DFT results

| formula | symmetry | case | functional | remark | result |
|---|---|---|---|---|---|
| AuAl<sub>2</sub> | Fm-3m | Y-for-Al substitution | DFT (r2SCAN) | - | Bader charge on Y 1.68 e; μ(Y) 0 μ_B; Ω<sub>rel</sub> 17.2 Å³; nearest Y–Au separation 2.76 Å; nearest Y–Al separation 3.11 Å |
| HfN | Fm-3m | Y-for-Hf substitution | DFT (r2SCAN) | - | Bader charge on Y 1.74 e; μ(Y) 0 μ_B; Ω<sub>rel</sub> 4.7 Å³; nearest Y–N separation 2.34 Å |
| fluorinated bixbyite Y<sub>2</sub>O<sub>3</sub>(111) with a bridging fluorine density of 3.1 × 10¹⁴ cm⁻² | - | surface Y atom (bonded to 5 O and F, and to Cl of the adsorbate; 1.4 Å below the adsorbate-free surface's top heavy atom; one of 2 alike) beside reacted MoO2Cl2 (split into ClMoO2 (on O and Y) and Cl (on Y)), at a coverage of 0.52/nm² | r2SCAN on r2SCAN+rVV10 geometries | other products may be lower | Bader effective charge of yttrium in the ground state 2.23 e; Y Bader charge (core-hole state, incl. hole charge) 2.53 e; max–min spread in initial-state Y 3d5/2 chemical shifts among like atoms 0.12 eV |
| Y/InSe monolayer with one upper-face Se monovacancy (one Y atom, no substrate) | - | adatom arriving from the upper side, at its relaxed position | r2SCAN+rVV10 | - | Bader charge of Y 1.54 e; Hirshfeld atomic spin moment, Y 0.42 μ_B; total magnetisation 1 μ_B; minimum Y–Se separation 2.80 Å; minimum Y–In separation 2.98 Å |
| α-SnO | P4/nmm | Y-for-Sn substitution paired with a K-for-Sn substitution, charge 0, atom: Y with 4 O at 2.15 to 2.25 Å, part of the defect | DFT (r2SCAN) | - | ground-state partial charge on yttrium from Bader analysis 2.12 e |
| VN | P-6m2 | vacancy-mediated migration of Y, V-site substitutional–vacancy pair, vacancy also on the V site | DFT (r2SCAN) | a structure wasn't relaxed in its final electronic state | Bader charge of Y in the lowest-energy configuration 1.74 e; m_Y, lowest-energy state 0.08 μ_B; relaxation volume in the lowest-energy state 9.0 Å³; nearest yttrium-nitrogen separation in the lowest-energy state 2.15 Å |
| MoC | P-6m2 | Y migration by the vacancy mechanism, on Mo's site, paired with a vacancy of Mo | DFT (r2SCAN) | - | Bader charge on Y at the saddle point 1.67 e; m_Y at the TS 0 μ_B; relaxation volume at the saddle point 9.0 Å³; shortest Y–C separation in the transition-state geometry 2.28 Å; shortest Y–Mo separation in the transition-state geometry 2.86 Å |